Simulation summary

crystal, space group, system, functional, remark, result
Si vacancy with added 2 H near the interface of pseudomorphic Si0.75Ge0.25 on Si(001), -, "in the silicon, 3.4 Å away from interface 1", DFT (r2SCAN), one site in one model; not checked against measurements, binding energy (positive if bound) relative to 2 separate atoms of interstitial H 6.8 Å into the Si (Fermi level at mid-gap of Si0.75Ge0.25) 4.70 eV; binding energy (positive if bound) relative to 2 separate atoms of interstitial H 6.8 Å into the Si (Fermi level at the CBM of Si0.75Ge0.25) 3.92 eV
gaseous RhCp(CO)(CNMe), -, name: carbonyl(cyclopentadienyl)(methyl isocyanide)rhodium, binary-encounter-Bethe (BEB) theory on G0W0 levels//ωB97X-D3(BJ), not checked against measurements, total electron impact ionisation cross-section at 8 eV 0.406 Å²; total electron impact ionisation cross-section at 10 eV 1.66 Å²; total electron impact ionisation cross-section at 12 eV 3.35 Å²; total electron impact ionisation cross-section at 15 eV 6.43 Å²; total electron impact ionisation cross-section at 20 eV 12.5 Å²; total electron impact ionisation cross-section at 30 eV 21.2 Å²
S out-diffusion at the Si-terminated C54-TiSi2(111) surface, -, "cell axes ordered a < b < c, 1.5 S/nm², subsurface (0–2.15 Å) → surface, most stable sites", rev-vdW-DF2, "not checked against measurements; the clean surface is partly reconstructed; a host atom moved far off its site; metastable, as a structure with a displaced host atom lies lower; the saddle leads to a state with a displaced host atom", zero-point-exclusive overall barrier height 0.37 eV; zero-point energy (ZPE) contribution to the activation barrier -0.01 eV
In-Zn-O in the amorphous phase (In:Zn at. ratio 1:2), -, "O atom (neighbours Zn at 1.95 Å (which has 4 O), Zn at 2.04 Å (4 O), In at 2.13 Å (5 O), In at 2.39 Å (3 O); 3.52 Å from the defect) at an O vacancy holding one H (charge -1; as H on metal; the missing O was bonded to 2 In and 2 Zn; nearest metals Zn at 1.9 Å, In at 2.1 Å, Zn at 2.4 Å, In at 2.5 Å and Zn at 2.9 Å)", HSE06 on r²SCAN geometries, "such values missed their lab check; a learned potential made the glass; it may ionize in a larger cell; metals trap two of the electrons, and in HSE06 such forms are almost never as stable as charge +1; includes a lasting rearrangement of the glass", ¹⁷O quadrupolar coupling constant C_Q -3.17 MHz; asymmetry parameter of the nuclear quadrupole interaction 0.36
surface reaction CH3OH(ads) → CH3O(ads) + H(ads) on Cp-covered Ru(0001) (1.9 Cp nm⁻²), -, in-plane cell area 1.59 nm², r²SCAN+rVV10//rev-vdW-DF2, the same calculation in rev-vdW-DF2 missed its lab check on clean surfaces' barriers; the clean surface's cell may differ in width, "transition-state energy relative to that on the clean surface, both referenced to the gas phase -0.11 eV"
Si vacancy defect near the (001) Si/Al2O3 interface, -, "1.8 Å into the Si from interface 2, the lower (001) face of Si against Al2O3, at a site bonded to 4 Si", HISS, one site in one model; the defect moves or rebonds away from this site; includes a wider rearrangement of the stack; not converged with the cell's size; the same calculation in HSE06 missed its lab check, "disproportionation energy U_eff for 2 D^q → D^(q+1) + D^(q−1), q = +1 -1.19 eV"
polar orthorhombic hafnium dioxide, "Pca21, No. 29", "complex formed by a C substitutional on O and interstitial H, charge 0, spin 1/2, on the O site with 3 Hf at a mean 2.10 Å, about C1 symmetry, nucleus: O with 3 Hf at 2.04 to 2.19 Å, 2.62 Å from the atom with the most spin", r²SCAN on HSE06 geometries, this charge is never the stable one; the electron may be partly the host's own, e²qQ/h for ¹⁷O 1.33 MHz; net spin within the atom's Voronoi cell 0.059 electrons
freestanding (112)-oriented tetragonal Hf0.5Zr0.5O2 (P42/nmc) thin film with a thickness of 8 cation layers, -, "indexing cell 3.6 × 3.6 × 5.2 Å, alternate-plane Hf/Zr order, adsorbate per face: 3 O as peroxide per 37 Å²", r²SCAN+rVV10, not checked against measurements, "magnitude of the in-plane relative cation–anion displacement in the middle of the slab 0.035 Å; absolute value of the out-of-plane polar displacement u_OOP (cations relative to anions, slab centre) 0.002 Å"